Calculated properties

We ran rVV10 on Mo incorporated on the W sublattice (site 2 of 3) in Nb1 Se4 Te4 W3 (space group P3m1) (1-in-9 replacement) and found that its near-Fermi-level density of states (DOS, window half-width ≈ 0.4 eV) is 0.290 states/eV per atom.
We ran optB88-vdW on Sb incorporated on the Se sublattice (site 2 of 2) in NbSe2 (niobium diselenide) (space group Cm) (1-in-24 replacement) (remark: doubtful: the cells may differ in a second way, such as a distortion that only some of them made, so their differences needn't come from the stated change) and found that its near-Fermi-level density of states (DOS, window half-width ≈ 0.4 eV) is 0.683 states/eV per atom.
When TiTa2VSi8 (space group C2) is calculated with rev-vdW-DF2, the near-Fermi-level density of states (DOS, window half-width ≈ 0.4 eV) is 0.458 states/eV per atom.
When S incorporated on the O sublattice (site 4 of 4) in Mg1 O4 Ti2 (space group R3m) (1-in-16 replacement) is calculated with HSEsol, the near-Fermi-level density of states (DOS, window half-width ≈ 0.4 eV) is 0.292 states/eV per atom.
We ran r2SCAN meta-GGA on a neutral C interstitial in YCu3O4 (space group Pm-3n) (32-atom cell) and found that its near-Fermi-level density of states (DOS, window half-width ≈ 0.4 eV) is 0.371 states/eV per atom.
When Cd incorporated on the Mg sublattice in Bi1 C1 La2 Mg1 (space group P4/mmm) (1-in-6 replacement) is calculated with GGA-PBEsol, the near-Fermi-level density of states (DOS, window half-width ≈ 0.4 eV) is 0.462 states/eV per atom.
When a neutral H interstitial in BaAu4In6 (space group P-6m2) (33-atom cell) is calculated with SOGGA, the near-Fermi-level density of states (DOS, window half-width ≈ 0.4 eV) is 0.364 states/eV per atom.
We ran GGA-PBEsol on Li incorporated on the Pd sublattice (site 2 of 2) in Ag1 Pd4 Ti3 (space group Pmma) (1-in-16 replacement) and found that its near-Fermi-level density of states (DOS, window half-width ≈ 0.4 eV) is 0.890 states/eV per atom, its spin polarization around the Fermi energy is 4.28 %, its net spin magnetization integrated over the cell is 2.615 Bohr magnetons and its highest spin magnetic moment among all atomic sites is 0.310 Bohr magnetons.
When W incorporated on the Sc sublattice in NaCl-type scandium monosulfide (1-in-16 replacement) is calculated with vdW-DF3-opt1, the near-Fermi-level density of states (DOS, window half-width ≈ 0.4 eV) is 0.537 states/eV per atom.
We ran HSE06 hybrid DFT on C1 Ge3 Y5 (space group P6_3/mcm) and found that its near-Fermi-level density of states (DOS, window half-width ≈ 0.4 eV) is 0.415 states/eV per atom.
We ran r2SCAN meta-GGA on Cr2Ti3Hf2N7 (space group R3m) and found that its near-Fermi-level density of states (DOS, window half-width ≈ 0.4 eV) is 0.301 states/eV per atom, its spin polarization around the Fermi energy is -22.49 % and its highest spin magnetic moment among all atomic sites is 2.531 Bohr magnetons.
When Ag2 F5 Zn1 (space group Cc) is calculated with GAM, the near-Fermi-level density of states (DOS, window half-width ≈ 0.4 eV) is 0.441 states/eV per atom.
We ran r²SCAN+D3(BJ)+SOC on ordered Zr0.5Ti0.5Se2 (space group P2/m) and found that its near-Fermi-level density of states (DOS, window half-width ≈ 0.4 eV) is 0.215 states/eV per atom.
When full-Heusler Co2MnGa is calculated with GGA-PBEsol, the near-Fermi-level density of states (DOS, window half-width ≈ 0.4 eV) is 0.713 states/eV per atom, the spin polarization around the Fermi energy is 58.41 % and the highest spin magnetic moment among all atomic sites is 2.574 Bohr magnetons. As measured, it has an ordered moment of 3 μB (L21, for Mn).
We ran HSE12 on ε-Fe5Al8 and found that its near-Fermi-level density of states (DOS, window half-width ≈ 0.4 eV) is 0.251 states/eV per atom, its spin polarization around the Fermi energy is -6.94 % and its highest spin magnetic moment among all atomic sites is 2.826 Bohr magnetons.
We ran TM on a neutral Ta-on-Pt antisite in TaPt (space group P4/nmm) (32-atom cell) and found that its near-Fermi-level density of states (DOS, window half-width ≈ 0.4 eV) is 0.608 states/eV per atom.